{"compound": "amorphous H12Si108 (a-Si:H, 10 at.% H)", "system": "reaction Si-Si + H2 → Si-H + H-Si of one molecule with one Si-Si bond, at one 2.44 Å bond picked as typical, with the attacked Si bonded to 4 Si, and the leaving Si to 4 Si at angles of 99°, 107° and 132° to the bond", "method": "r2SCAN+rVV10", "remark": "a learned potential made the glass; some cells of the glass have a lower form", "zero-point correction to the energy of the molecule beside the bond before it reacts (relative to the free gas and the empty glass) [eV]": 0.08, "zero-point correction to the reaction energy (from the free gas and the empty glass) [eV]": 0.14}
{"compound": "BPSG oxide with atomic ratios B/Si = 3/14 and P/Si = 2/14 (simulation cell Si28B6P4O75)", "system": "reaction Si-O + H2 → Si-H + H-O of one molecule with one Si-O bond, at one 1.6 Å bond picked for a low transition state, with the attacked Si bonded to 4 O, and the leaving O to 2 Si at an angle of 149° to the bond", "method": "r2SCAN+rVV10", "remark": "the glass is a bond-switching model", "zero-point correction to the energy of the molecule beside the bond before it reacts (relative to the free gas and the empty glass) [eV]": 0.13, "zero-point correction to the reaction energy (from the free gas and the empty glass) [eV]": 0.25}